Computed values

Compound; Case; Method; Remark; Result
Zn2SnO4 (P4122) with 12.5% of the Zn sites occupied by Ce (3.1×10²¹ cm⁻³); ordered array of neutral impurities, 4 nearest-neighbor O, pure host's r2SCAN lattice, spin-orbit coupling neglected; HSE06 on r2SCAN geometries; "not checked against measurements; unreliable, as the coarse k-mesh may polarize the carriers falsely"; "supercell magnetic moment per dopant atom 1.03 Bohr magnetons; Ce magnetic moment 0.93 Bohr magnetons; contribution of Ce's neighbours to the magnetic moment -0.02 Bohr magnetons"
2H-MoTe2 (P63/mmc) with F on 2.08% of the Te sites (5.4×10²⁰ cm⁻³); bulk layered crystal, periodic array of neutral dopants, at the undoped r2SCAN+rVV10 lattice, site symmetry m, no spin-orbit coupling; TASK on r2SCAN+rVV10 geometries; "not checked against measurements; another form is close in energy, and other methods may prefer it"; "supercell magnetic moment per dopant atom 1 Bohr magnetons; F magnetic moment 0.03 Bohr magnetons; contribution of F's neighbours to the magnetic moment 1.22 Bohr magnetons"
Si_N-doped cubic BN (F-43m) at 3.12% N-site occupancy (2.7×10^21 cm^-3); periodic dopant array, charge state q = 0, cell fixed to the undoped r2SCAN lattice, local symmetry 3m, no SOC; LAK on r2SCAN geometries; "not checked against measurements; another form is close in energy, and other methods may prefer it"; "supercell magnetic moment per dopant atom 1 Bohr magnetons; Si magnetic moment 0.22 Bohr magnetons; contribution of Si's neighbours to the magnetic moment 0.29 Bohr magnetons"
Zn-doped 3C-SiC (F-43m, 7.6×10²⁰ cm⁻³, 1.56% of C sites substituted); periodic neutral impurities, r2SCAN lattice of the undoped host, spin-orbit coupling neglected; TASK on r2SCAN geometries; not checked against measurements; "supercell magnetic moment per dopant atom 2 Bohr magnetons; Zn magnetic moment 0.40 Bohr magnetons; contribution of Zn's neighbours to the magnetic moment 0.43 Bohr magnetons"
3C-SiC (F-43m) with V on 3.12% of the C sites (1.5×10²¹ cm⁻³); periodic array of neutral dopants, at the undoped r2SCAN lattice, site symmetry 3m, no spin-orbit coupling; TASK on r2SCAN geometries; not checked against measurements; "supercell magnetic moment per dopant atom 3 Bohr magnetons; V magnetic moment 1.83 Bohr magnetons; contribution of V's neighbours to the magnetic moment 0.03 Bohr magnetons"